First-principles data

When the hydrogen interstitial (H_i) in the vicinity of the bixbyite In2O3(001)–amorphous Al2O3 interface (2.6 Å into the bixbyite In2O3 from interface 2, bonded to 1 O at charge +1, bonded to 1 Al + 1 In at charge -1) is calculated with TASK (remark: one site in one model; a metastable level in HSE06; not converged with the cell's size; its depth differs with its charge; the same calculation in HSE06 missed its lab check), the ε(0/-1) − E_VBM of bixbyite In2O3 is 0.60 eV.